{"formula": "Ba3AlAs3", "sg": "Cmce", "case": "(001) surface", "xc": "r2SCAN+rVV10", "surface energy γ [J/m²]": 0.5}
{"formula": "Al1 Sc3 Si2", "sg": "Immm, orthorhombic", "xc": "r2SCAN+rVV10", "net magnetic moment μ [Bohr magnetons per atom]": 0.0}